Simulation summary

formula  system  method  valence band maximum below the vacuum level [eV]
BaTe  film with its surfaces parallel to the (110) planes, approx. thickness 10 Å, Pb instead of the outermost Ba  LDA  5.52